Task: estimate the ωB97M-V//ωB97X-D3(BJ) result for the bimolecular gas-phase addition step NH₃ + MoO₂Br₂ → Mo(NH₂O)(OH)Br₂.
Answer: Eckart tunnelling factor for the highest-energy transition state of the triplet pathway at 100 °C 1, Eckart tunnelling factor for the highest-energy transition state of the triplet pathway at 200 °C 1, Eckart tunnelling factor for the highest-energy transition state of the triplet pathway at 300 °C 1 and Eckart tunnelling factor for the highest-energy transition state of the triplet pathway at 400 °C 1

Task: estimate the ωB97X-D3(BJ) result for the gas-phase oxygen transfer Ru(tmm)(CO)2 + N2O → RuO(tmm)(CO)2 + N2 (tmm: trimethylenemethane) (remark: a species has a lower, rearranged form).
Answer: reaction entropy change ΔS at 298 K and a pressure of 1 bar 10.3 J/(mol K) and change in zero-point energy on reaction -10.3 kJ mol⁻¹

Task: estimate the ωB97M-V//ωB97X-D3(BJ) result for dissociative electron ionisation of an isolated NbF₅(PH₃) molecule into NbF₅⁺, neutral PH₃ and 2 outgoing electrons (remark: not checked against measurements).
Answer: thermochemical threshold Eth(0 K) 13.68 eV

Task: estimate the HSE06 on r2SCAN geometries result for interstitial Cr at the perfect 60° dislocation in Si (space group Fd-3m, no. 227) (Burgers vector 1/2⟨110⟩, line along ⟨110⟩, glide plane (111), core structure: glide set, with a 5/7 ring and its core atoms paired along the line, one defect per 15.4 Å of line) (remark: the same calculation in r2SCAN missed its lab check).
Answer: binding energy to the dislocation (positive = attractive) at a Fermi level 0.23 eV above the VBM 0.66 eV and binding energy to the dislocation (positive = attractive) at a Fermi level 0.73 eV above the VBM 0.66 eV